Calculated properties

Within DFT-HSE06, interstitial Ar in Ga7AlAs8 (F-43m) (an ordered alloy) (remark: a lower state may be missing; this method missed its lab check) is found to have a stable dopant charge state q (the only one) of 0.00 e. Sn_i in a-SiCN:H ([H] = 21 at.%) (charge +2, Fermi level at mid-gap, mean over cells' lowest sites) was studied in r2SCAN+rVV10 on r2SCAN geometries (remark: not checked against measurements; the glass is a bond-switching model; the guest binds to a flaw of the glass in some cells; the glass settled further in some cells), where its solution energy referenced to bulk Sn equals 1.71 eV and its solution energy with a gas-phase Sn atom as reference equals -1.68 eV. the reaction TiCpCl3(g) + 3/2 Si2H6(g) → TiSi2(s) + CpH(g) + SiCl2(g) + 7/2 H2(g) + HCl(g) was studied in optB88-vdW//rev-vdW-DF2 (remark: this method missed its lab check, putting depositions too far uphill), where its electronic reaction energy ΔE_r equals 2.94 eV, its reaction Gibbs energy at 200 °C with all gaseous species at partial pressures of 1 bar equals 0.54 eV, its reaction Gibbs energy at 300 °C with all gaseous species at partial pressures of 1 bar equals 0.09 eV and its reaction Gibbs energy at 400 °C with all gaseous species at partial pressures of 1 bar equals -0.37 eV. a shorted capacitor of polar (Pca21) Hf0.5Zr0.5O2 (111) between Ir(111) electrodes (6 cation planes thick, ordered alloy, fcc Ir strained to fit the film, abrupt single-domain model, polarization counted from cubic fluorite, with 1/2 O added for each outermost cation at its top interface, polarized toward the top interface) was studied in TASK on r2SCAN+rVV10 geometries (remark: not checked against measurements), where its electron barrier shift ΔΦ_e at the upper interface (nonstoichiometric minus stoichiometric) equals 0.43 eV. Within DFT-r2SCAN, the recoil ejection of Cl from the surface of clean Ge(100)-p(2×2) (buckled dimers) + 6.3 HCl/nm² (kick along the outward normal to the Cl atom, which has 1 Cl-Ge bond to the surface and is outermost, 1.28 nm² cell at 0 K) is found to have a Cl–Ge internuclear separation for the bond holding it to the surface before the recoil is applied of 2.14 angstrom and a Bader effective charge of the struck chlorine atom before momentum transfer of -0.49 e. An N atom (in a molecule with no bond to the surface; bonded to 3 C; one of 2 alike) of intact adsorbed 1,3-dimethylimidazol-2-ylidene on Si(100)-(2×1), with one OH and one H on each dimer, and every OH on the same side of the row (coverage 0.85 per nm²) was studied in r2SCAN+rVV10 (remark: the surface is metastable, as it has a lower form; at best metastable, as a reacted form is lower), where its shortest N-C bond distance equals 1.36 angstrom, its max. N-C bond distance equals 1.45 angstrom and its height relative to the topmost heavy atom of the surface before adsorption equals 2.6 angstrom. An O atom (bonded to 4 In; to 3 In without the defect; 3.41 Å from the defect) at an O vacancy with one H 4.2 Å away (charge -1; as H on metal; the missing O was bonded to 2 In and 2 Ga; the metals nearest to the vacant site are In at 1.6 Å, Zn at 1.8 Å, Ga at 1.9 Å, Ga at 3.1 Å and Ga at 3.6 Å) in amorphous oxide with a metal composition of In:Ga:Zn = 2:3:1 was studied in DFT-r2SCAN (remark: such values missed their lab check; a learned potential made the glass; it may ionize in a larger cell; metals trap two of the electrons, and in HSE06 such forms are almost never as stable as charge +1), where its NQCC C_Q for ¹⁷O equals 2.76 MHz and its electric-field-gradient (EFG) asymmetry η equals 0.78. A Zn atom (neighbours O at 1.83, 1.96 and 2.04 Å; nearest metal Ga at 2.67 Å; 1.85 Å from the defect) at an O vacancy (charge +1; the missing O was bonded to 2 In, 1 Ga and 1 Zn; nearest metals Zn at 1.9 Å, Ga at 2.0 Å, In at 2.5 Å, In at 2.7 Å and Ga at 3.2 Å) in amorphous oxide with a metal composition of In:Ga:Zn = 4:1:1 was studied in DFT-r2SCAN (remark: not checked against measurements; a learned potential made the glass; the structure isn't a minimum in HSE06; the isotropic part lacks core polarization; this form is never the stable one in HSE06), where its ⁶⁷Zn isotropic hf coupling equals 100 MHz, its principal ⁶⁷Zn hyperfine coupling constant of smallest magnitude equals 86.0 MHz, its ⁶⁷Zn HFC tensor principal value of intermediate magnitude equals 94.0 MHz and its largest-magnitude principal component of the zinc-67 hyperfine interaction equals 119 MHz.